| Formula | Case | Method | Remark | Result |
|---|---|---|---|---|
| cyclo[CH(O)CHCH<sub>2</sub>CHCHCH](ads) + O(ads) → cyclo[CCH(O)CHCHCHCH<sub>2</sub>](ads) + OH(ads) on Rh(211) | - | harmonic transition-state theory on rev-vdW-DF2 | this method missed its lab check on barriers | log10 of the forward rate constant in s⁻¹ (200 °C, per site at unit coverages) 3.2; log10 of the forward rate constant in s⁻¹ (300 °C, per site at unit coverages) 4.9; log10 of the forward rate constant in s⁻¹ (400 °C, per site at unit coverages) 6.2; log10 of the backward rate constant in s⁻¹ (300 °C, per site at unit coverages) 1.0 |
| amorphous Al<sub>2</sub>O<sub>3</sub> with 7.2 OH/nm² | reaction [C2H3O2]* + WF6 → F* + [C2H3O2]WF5* at a full inhibitor layer of acetic acid (bound by AcOH + OH* → C2H3O2* + H2O; 5.4 per nm²), less one molecule per cell,, 1.11 nm² surface unit cell, gas-phase pressure of 10 Pa | transition-state theory on optB88-vdW//r²SCAN+rVV10 | not checked against measurements; one patch of a glass that a learned potential made; the reference layer relaxed to a lower form; the slab has a lower form; with estimated vibrations | log10 of the rate constant of the reaction from the adsorbed state in s⁻¹ (400 °C) 5.4 |